crystal	space group	theory	ρ [g/cm3]	E_compound − E_competing phases [meV per atom]	cohesive energy per atom [eV per atom]	density of states at the Fermi level [per eV per atom]
Heusler Co2MnSi	Fm-3m	r2SCAN	7.67	-123	4.81	0.28